Calculated properties

Task: estimate the r2SCAN result for the Au2Na(111) surface in Fd-3m (Na-terminated, with 3 Au beneath).
Answer: work function φ 2.46 eV

Task: estimate the HSE06 result for the TmTlTe2(01-12) surface in R-3m (Te-terminated, with TlTm beneath, from the bulk band edges) (remark: 4f levels left out).
Answer: electron affinity 3.89 eV